Calculated properties

According to optB88-vdW//rev-vdW-DF2, the reaction Mo((CH3)3CN)2Cl2* → Mo((CH3)3CN)Cl2* + (CH3)3CN* on Mo(110) precovered with 3.4 C2H5 per nm² (A = 1.75 nm²) (remark: the same calculation in rev-vdW-DF2 missed its lab check on clean surfaces' barriers) has a transition-state energy relative to the gas-phase reactant of -3.47 eV and a ΔΔE_TS (covered − clean, each vs. gas phase) of 1.62 eV. According to hybrid DFT (HSE06), antisite silicon on the hafnium sublattice next to a hafnium-site vacancy (Si_Hf–V_Hf) in hafnon (hafnium silicate) (charge 0, spin 1, about C1 symmetry, nucleus: O with 1 Si at 1.62 Å and 2 Hf at 2.12 to 2.34 Å, 5.22 Å from the atom with the most spin) has an isotropic part of the ¹⁷O hyperfine tensor of -3.07 MHz, a uniaxial hyperfine constant b of the oxygen-17 nucleus (A∥ = a + 2b) of -2.61 MHz, an e²qQ/h for ¹⁷O of 3.32 MHz, an electric field gradient asymmetry parameter of 0.73, a Voronoi atomic spin population ρ of 0.027 electrons and a s-projected spin magnetization within the atom's PAW sphere of 0.001 electrons. At the hybrid DFT (HSE06) level, fluorine on the oxygen site next to yttrium on the hafnium site (F_O–Y_Hf) in baddeleyite-type hafnium oxide (minimum-energy configuration at every charge state) (remark: not checked against measurements) shows a minimum principal component of the elastic dipole tensor for q = 0 (positive = expansive) of 5.4 eV, an intermediate eigenvalue of the elastic dipole tensor in charge state 0 (positive for lattice expansion) of 8.6 eV and a largest principal value of the elastic dipole tensor in charge state 0 (positive for lattice expansion) of 12.5 eV. At the hybrid DFT (HSE06) level, bismuth on the gallium site (Bi_Ga) in monoclinic gallium oxide (4i lattice site bonded to 6 O, mean bond length 2.00 Å, formation energies referenced to the elements in their standard phases) (remark: not checked against measurements) shows a formation energy at the VBM for charge state +2 of -0.14 eV. According to DFT (r2SCAN), a Ga atom (bonded to 4 O; 3.24 Å from the defect) at interstitial H (charge -1; as a hydroxyl; nearest metals In at 2.6 Å, In at 2.6 Å, In at 3.0 Å, In at 3.0 Å and Ga at 3.2 Å) in amorphous ternary oxide containing indium and gallium in a mole ratio of 3 to 1 (remark: not checked against measurements; a learned potential made the glass; it may ionize in a larger cell; metals trap two of the electrons, and in HSE06 such forms are almost never as stable as charge +1; includes a lasting rearrangement of the glass; without the cell's charged background, about 0.2 eV higher per unit of positive charge; with the core hole its sign may differ) has an initial-state Ga 1s core-level binding energy shift relative to the Ga average in the defect-free film of 0.10 eV and a defect-induced initial-state shift in the Ga 1s binding energy of the same atom of 0.19 eV. According to RPBE ΔSCF on r2SCAN+rVV10 geometries, an In atom (in CH3In; bonded to C, and to 3 Pt of the surface) of reacted InMe3 (split into CH3In (on Pt) and 2 × CH3 (on Pt)) on pristine Pt(111) (coverage = 0.94/nm2) (remark: not checked against measurements; other products may be lower) has a work-function-corrected In 3d5/2 core-level shift relative to In bonded to 3 C in gaseous InMe3 (adsorbate-free surface Φ added) of -0.96 eV. At the PBE0-D3(BJ)/SMD//B3LYP-D4 level, SiF3-SiH3 + HF + H3O⁺ (aqueous Si–Si cleavage, Si cluster model) (with 3 extra water molecules treated explicitly, 1 mol L⁻¹ preassembled etchant, via an associative pathway) (remark: this method missed its lab check) shows a Gibbs free energy of association of the separated reactants into the reactant complex at 25 °C of 32.7 kJ/mol, a ΔG at 25 °C from the separated reactants to the first transition state (Si–F bond formation with hydrogen transfer) of 41.5 kJ/mol, a G_rel of the intermediate (adduct, 25 °C, separated reactants as reference) of 42.6 kJ/mol, a relative Gibbs free energy of transition state 2 at 25 °C (Si–Si bond cleavage and H transfer, separated reactants taken as zero) of 142.3 kJ/mol and a ΔGPC relative to isolated reactants (T = 25 °C) of -59.0 kJ/mol. According to optB86b-vdW on r2SCAN geometries, tin on the titanium site (Sn_Ti) in titanium monosilicide (TiSi) (Pnma, no. 62) (remark: not checked against measurements) has a defect formation energy of dissolved Sn, chemical potentials fixed by bulk Sn and bulk Ti of 4.65 eV. At the rev-vdW-DF2 level, C2 adsorbed on Rh(100) shows a minimum adsorbate–surface C–Rh distance of 1.88 Å and a C–C bond distance in the adsorbate of 1.33 Å. According to DFT (PBEsol), the band of the antisymmetric C-H stretch of CH3 bonded to Si (4 modes per cell) at the reacting site after the step O-H* + SiMe3(OMe) → O-SiMe2(OMe)* + CH4 on α-cristobalite SiO2(101) with 4.9 single silanols per nm² (1.6 nm² cell) (remark: such values missed their lab check in r2SCAN+rVV10; the product may have lower forms) has an intensity-weighted harmonic frequency ΣI_iω_i/ΣI_i of 3044 1/cm. At the r2SCAN+rVV10 level, the band of the O-H stretch of OH bonded to three La (the higher in wavenumber of 2 such; 3 modes per cell) at the reacting site before the step O-H* + MoO2Cl2 → O-MoO2Cl* + HCl on hydroxylated h-La2O3(0001) slab carrying 10.0 OH groups per nm² (simulation cell of 1.2 nm²) (remark: such values missed their lab check in r2SCAN+rVV10; one of several forms of this termination) shows a lowest harmonic frequency in the band of 3804 1/cm and a highest harmonic frequency in the band of 3816 1/cm. According to binary-encounter-Bethe (BEB) theory on G0W0 levels//ωB97X-D3(BJ), gaseous Ru(C2H4)(CO) (name: carbonyl(ethylene)ruthenium) (remark: not checked against measurements; a ground state's spin is unsure) has a ⟨σ_ion v⟩ for Maxwellian electrons at kT_e = 2 eV of 1.3e-15 m³/s, a ⟨σ_ion v⟩ for Maxwellian electrons at kT_e = 3 eV of 7.2e-15 m³/s, a ⟨σ_ion v⟩ for Maxwellian electrons at kT_e = 5 eV of 3.4e-14 m³/s and a ⟨σ_ion v⟩ for Maxwellian electrons at kT_e = 10 eV of 1.4e-13 m³/s. At the DFT (r2SCAN) level, an O atom (bonded to 4 In; 3.01 Å from the defect) at interstitial H (charge -1; as a hydroxyl; nearest metals In at 2.6 Å, In at 2.6 Å, In at 2.6 Å, Ga at 2.7 Å and Zn at 2.9 Å) in amorphous In-Ga-Zn oxide (In:Ga:Zn = 5:1:6) (remark: not checked against measurements; a learned potential made the glass; it may ionize in a larger cell; metals trap two of the electrons, and in HSE06 such forms are almost never as stable as charge +1; includes a lasting rearrangement of the glass; without the cell's charged background, about 0.2 eV higher per unit of positive charge; with the core hole its sign may differ) shows an initial-state O 1s core-level binding energy shift relative to the O average in the defect-free film of -0.07 eV and a defect-induced initial-state shift in the O 1s binding energy of the same atom of -0.14 eV. At the DFT (r2SCAN) level, an O atom (bonded to 1 In, 1 Ga and 2 Zn; 2.86 Å from the defect) at an O vacancy with one H 2.3 Å away (charge +1; as H on metal; the missing O was bonded to 1 In, 1 Ga and 2 Zn; the metals nearest to the vacant site are Ga at 2.0 Å, Zn at 2.2 Å, Zn at 2.4 Å, In at 3.0 Å and Ga at 3.1 Å) in amorphous InGaZnO4 (remark: such values missed their lab check; a learned potential made the glass) shows a ¹⁷O QCC (C_Q) of 3.12 MHz and a quadrupolar asymmetry parameter ηQ of 0.62. According to DFT (r2SCAN), the (100) surface of InAs (F-43m) (18.3 Å slab, relaxed in the 1×1 cell, cut between atomic planes 1.53 Å apart, with In outermost on one side and As on the other, on the side cut with As outermost, for the outermost As atom) (remark: the clean faces are a reconstruction, which may need heat to form; may depend on the slab's thickness) has a vertical shift from the bulk lattice site (positive towards the vacuum) of -0.87 Å, an in-plane displacement from the bulk position of 2.46 Å, a q_Bader of -0.41 e and a shortest As-As interatomic distance of 2.469 Å. At the transition-state theory on r2SCAN+rVV10 level, a single Pd adatom at an A step (with a square microfacet) of Au(111) (remark: this method missed its lab check on barriers) shows a ledge-diffusion hop rate per path along the step bottom at 25 °C of 370 s⁻¹, a ledge-diffusion hop rate per path along the step bottom at 100 °C of 38000 s⁻¹, a ledge-diffusion hop rate per path along the step bottom at 250 °C of 7.4e+06 s⁻¹ and a ledge-diffusion hop rate per path along the step bottom at 400 °C of 1.4e+08 s⁻¹. According to r2SCAN+rVV10, wurtzite Zn0.67Mg0.33O(0001) sandwiched between short-circuited Zr(0001) electrodes (8 cation planes thick, ordered alloy with zigzag chains of the rarer cation, hcp Zr strained to fit the film, single domain, at the interface that the polarization points toward) (remark: not checked against measurements; an interface reacted; the film reconstructed here) has an areal density of O(film)–Zr(electrode) contacts of 55.1 per nm², a smallest interatomic separation between film-side O and electrode-side Zr of 2.07 Å, an average O(film)–Zr(electrode) contact distance of 2.26 Å, an areal density of Zn(film)–Zr(electrode) contacts of 22.0 per nm², a smallest interatomic separation between film-side Zn and electrode-side Zr of 2.78 Å and an average Zn(film)–Zr(electrode) contact distance of 2.93 Å. According to binary-encounter-Bethe (BEB) theory on Hartree-Fock orbitals with an ωB97M-V threshold, gaseous Ti(SH) (name: (sulfanyl)titanium) (remark: not checked against measurements; its ionization threshold is unsure) has a total electron-impact ionization cross section at 8 eV of 0.512 Å², a total electron-impact ionization cross section at 10 eV of 1.37 Å², a total electron-impact ionization cross section at 12 eV of 2.60 Å² and a total electron-impact ionization cross section at 15 eV of 4.31 Å². At the LDA on PBEsol geometries level, randomly placed Mg atoms on Al sites in Al3Sc (Pm-3m) (12.0 per 100 lattice sites, or 16% of the Al sites) shows a g(EF), electronic density of states per atom at the Fermi level of 0.36 states/(eV atom). According to rev-vdW-DF2//r2SCAN+rVV10, the etch reaction CaO(s) + 2 HCl(g) + NH3(g) → CaCl2(NH3)(g) + H2O(g) of CaO bulk phase (Fm-3m) (remark: only r2SCAN+rVV10 has a lab check's verdict) has an overall reaction energy, normalized per atom removed of -0.11 eV. According to r2SCAN with HSE06 band edges, nickel on the magnesium site (Ni_Mg) in MgSe4Zn3 (P-43m, no. 215) (ordered alloy, under the most favorable growth conditions for the defect, Δμ_Ni = -0.33 eV and Δμ_Mg = -2.55 eV relative to the elemental phases) (remark: the defect may not keep this charge in a larger cell; not checked against measurements) has a formation energy at the VBM for charge state +2 of 0.66 eV. According to ωB97X-D3(BJ), the reactant complex of the gas-phase abstraction Ti(CH3CH(CH3)O)4 + CH3 → Ti(CH3CH(CH2)O)(CH3CH(CH3)O)3 + CH4 (multiplicity = 2) has an entropy minus the summed entropies of the isolated reactants, all at 1 bar and 298 K of -113.8 J/(mol K), a q_Hirshfeld (first reactant fragment) of -0.02 e and an α minus β electron population on the first reactant's atoms of 0.05. At the B3LYP-D4/C-PCM level, the cleavage of the Si–O bond by H3PO4 in water for the Si(GeH3)3-OH cluster model of SiGe (3 additional explicit water molecules, 1 M etchant, direct pathway without adduct formation) (remark: this method missed its lab check) shows an increase in Gibbs energy at 25 °C across the pair of points setting the barrier in ωB97M-V of 72.7 kJ/mol. At the binary-encounter-Bethe (BEB) theory on G0W0 levels//ωB97X-D3(BJ) level, gaseous SnEtCl3 (name: trichloro(ethyl)tin) (remark: not checked against measurements) shows an energy of the electron-impact ionisation cross-section maximum of 68 eV.